DFT results

According to r2SCAN+rVV10 on r2SCAN geometries, cleavage through a sheet of Sn on Cu sites in the (111) plane of Cu [Fm-3m] (18.09 Sn per nm² or 1 per primitive cell of the plane, neutral cell, cut between atomic planes 2.06 Å apart) (remark: not checked against measurements) has a change in work of separation per Sn solute atom vs. the undoped crystal, without surface relaxation of -0.65 eV, an ideal cleavage strength (rigid separation, estimated at the opening where the r2SCAN stress peaks) of 9.07 GPa and a relative change in peak traction compared with the pure crystal, estimated at the r2SCAN peak opening of -62.3 %.